Formula, Symmetry, System, Theory, Remark, Result
(001) orthorhombic perovskite calcium ruthenium trioxide surface, -, film thickness 7.9 Å, r²SCAN, -, surface energy σ 1.42 J/m^2
YZn2Ga2, P4/nmm, "(100) surface, 4.1 Å film", HSE12s, doubtful: it includes the strain energy of another functional's geometry, surface energy σ 1.09 J/m^2
Ti4Ge2SnPb, P2/m, -, HSE12, -, computed VBM–CBM gap 0.00 eV
Ti2CoPd, Cmmm, -, r²SCAN, -, density of states N(E) averaged over approximately EF ± 0.4 eV 1.117 states/eV per atom; Hill shear modulus 50.16 GPa; Young's modulus (Voigt–Reuss–Hill average) 137.6 GPa; νH 0.371; longitudinal sound velocity vl (polycrystalline) 5.643 km s⁻¹; transverse wave speed cT in a polycrystalline solid 2.551 km s⁻¹